potassium europium sulfide KEuS2 (space group R-3m) by r2SCAN meta-GGA (remark: the magnetic order is undecided) → largest atomic moment 6.32 μB, magnetisation 0.64 T, size of the spin polarisation at Fermi level 100 %, lead of parallel spins over the best other order 0.0 meV per magnetic atom